formula & space group & system & method & remark & result & expt. \\
\hline
trigonal Al$_3$PAs$_2$ & P3m1, trigonal & - & DFT (LDA) & - & computed widest band gap in the vicinity of the Fermi level 1.317 eV; computed ε(lowest unoccupied) − ε(highest occupied) 1.317 eV & - \\
HfSi2N4 & R3m & - & DFT (PBEsol) & doubtful: it includes the strain energy of another functional's geometry & E$_{form}$ -1.03 eV atom⁻¹ & - \\
monoclinic Bi$_4$SSe$_3$Te$_2$ & C2/m, monoclinic & sheet, 2 ML & PBE0@PBE & - & computed direct band gap 1.252 eV & - \\
SrCaH4 & Pmn21 & (100) surface, 7.5 Å film & optB88-vdW & - & EA 1.09 eV & - \\
Ni2MnGa & I4/mmm & (100) surface, 5.6 Å film & DFT (PBE) & doubtful: it includes the strain energy of another functional's geometry & surface energy σ 1.73 J m⁻² & - \\
Ta3NbO10 & Cm & - & DFT (PBE) & doubtful: it includes the strain energy of another functional's geometry & E$_{form}$ -2.76 eV atom⁻¹ & - \\
trigonal GeSi$_2$C$_2$Sn & P3m1, trigonal & neutral Ge-on-Si antisite defect (next to 4 C), 24 atoms per supercell & DFT (r2SCAN) & - & DOS within ~0.4 eV of E$_F$ 0.087 states/eV per atom & - \\
monoclinic ordered Al$_{0.5}$Ga$_{0.5}$As (010) & Cm, monoclinic & 17.9 Å thick & DFT (LDA) & - & EA 4.12 eV & - \\
monoclinic ZnCd$_4$MgS$_6$ & Pm, monoclinic & - & revTPSS & doubtful: it includes the strain energy of another functional's geometry & E$_{form}$ -0.72 eV atom⁻¹ & - \\
diamond cubic Si (001) & Fd$\bar{3}$m, cubic & 9.5 Å slab, dangling bonds saturated with H & PET-OMat-S (machine-learned potential) & - & γ (relative to bulk and molecular H$_2$) 0.384 J m⁻² & - \\
hexagonal ordered Sn$_{0.5}$Ge$_{0.5}$ & P6$_3$mc, hexagonal & - & DFT (LDA) & - & DOS within ~0.4 eV of E$_F$ 0.070 states/eV per atom & - \\
tetragonal AuNaF$_4$ & I4/mcm, tetragonal & neutral Au vacancy, 24 atoms per supercell & DFT (PBE) & doubtful & net magnetic moment of the simulation cell (spin only) 1 μB & - \\
tetragonal VYSi$_2$S$_2$ & P4mm, tetragonal & - & DFT (PBE) & - & DOS within ~0.4 eV of E$_F$ 0.433 states/eV per atom; DOS spin polarization near E$_F$ 21.97 %; max. atomic spin moment m$_s$ 0.485 μB & - \\
β-Si3N4 & P63/m & (0001) surface, 4.4 Å film & HSE06@PBE & - & computed bandgap 2.67 eV & bulk Si3N4 (amorphous): band gap = 5.0 eV (stoichiometric) \\
orthorhombic Pd$_3$PtSi$_4$ & Cmc2$_1$, orthorhombic & - & DFT (r2SCAN) & - & average volume per atom 14.9 Å3/atom & - \\
InGa2AlP4 & Cm & (010) surface, 5.9 Å film & DFT (r2SCAN) & - & EA 4.40 eV & - \\